Formula & Space group & Method & Electron occupation of the 3p subshell per sulfur atom & DOS-weighted average of E − E$_{VBM}$ over occupied S 3p states [eV] \\
\hline
SrCa$_2$S$_3$ & No. 164 & DFT-r2SCAN & 5.5 & -1.31 \\